Simulation summary

| formula | system | functional | remark | (0/-1) charge transition level above the VBM of monoclinic HfO2 [eV] | (0/-1) charge transition level below the CBM of monoclinic HfO2 [eV] | thermodynamic charge-state transition energy (0/-1) measured from the valence band top of amorphous SiO2 [eV] | trap depth below the conduction band of amorphous SiO2, 0/-1 transition [eV] |
|---|---|---|---|---|---|---|---|
| Al on Hf's site near the interface of monoclinic HfO2(001) on amorphous SiO2 | 0.6 Å into monoclinic HfO2 from interface 2, site bonded to 7 O | DFT-HSE06 | one site in one model; this method missed its lab check | 1.07 | 4.61 | 1.68 | 5.79 |